Simulation summary

We ran transition-state theory on ωB97M-V//r2SCAN+rVV10 on AsH3 adsorbed on amorphous SiO2 with 4.1 OH per nm² (1.45 nm² cell) (remark: not checked against measurements; one patch of a glass that a learned potential made; the slab has a lower form) and found that its Ea(molecular desorption, 250 °C) in the Arrhenius rate law is 0.30 eV, its common logarithm of k_des in s⁻¹ for the molecularly adsorbed species leaving intact at 150 °C is 11.0, its common logarithm of k_des in s⁻¹ for the molecularly adsorbed species leaving intact at 250 °C is 11.7, its common logarithm of k_des in s⁻¹ for the molecularly adsorbed species leaving intact at 350 °C is 12.1 and its common logarithm of k_des in s⁻¹ for the molecularly adsorbed species leaving intact at 450 °C is 12.4.
We ran transition-state theory on r2SCAN+rVV10 on tetrakis(dimethylamido)hafnium adsorbed on a full inhibitor layer of diethyl sulfide (bound by Et2S → C2H5S* + C2H5*; 2.7 per nm²) on clean W(110) (1.48 nm² cell) (remark: not checked against measurements; with estimated vibrations) and found that its Ea(molecular desorption, 250 °C) in the Arrhenius rate law is 0.65 eV, its log10 of the pre-exponential factor for molecular desorption in s⁻¹ at 250 °C is 19.1, its common logarithm of k_des in s⁻¹ for the molecularly adsorbed species leaving intact at 150 °C is 11.3 and its common logarithm of k_des in s⁻¹ for the molecularly adsorbed species leaving intact at 250 °C is 12.8.